1. scandium niobate (ScNbO₄) in I4₁/amd: HSE06 density 4.298 g cm⁻³, average nearest-neighbor distance 1.873 Å, a 6.879 Å, length of lattice vector c 6.593 Å, Nb-site bond length averaged over the 4 nearest neighbours 1.830 Å
2. Cs₂AuH₅ in I4mm: r2SCAN electron band mass 0.78 mₑ